Computed values

- ordered CdSe0.5S0.5 [P3m1], neutral cadmium monovacancy (VCd): r²SCAN+rVV10 change of the net moment by a vacancy 0.00 μB
- ZnAl2S4 [I-4], neutral sulfur monovacancy (VS): DFT-r2SCAN change of the net moment by a vacancy 0.00 μB
- LaMg3Ag2 [P6/mmm], neutral magnesium monovacancy (VMg): DFT-r2SCAN change of the net moment by a vacancy 0.00 μB
- Hf7NbN8 [Fm-3m], neutral nitrogen monovacancy (VN): DFT-r2SCAN change of the net moment by a vacancy 0.00 μB
- Ag2MgSiS4 [I-42m], neutral sulfur monovacancy (VS): HSE06+D3 change of the net moment by a vacancy 0.00 μB
- Zn2Mn3O8 [C2/m], neutral oxygen monovacancy (VO): DFT-r2SCAN change of the net moment by a vacancy 0.00 μB
- gamma-Fe2WO6, neutral tungsten monovacancy (VW): r²SCAN+U change of the net moment by a vacancy 0.00 μB
- ordered Mg0.8Hg0.2S [Cmc21], neutral magnesium monovacancy (VMg): DFT-r2SCAN change of the net moment by a vacancy 0.00 μB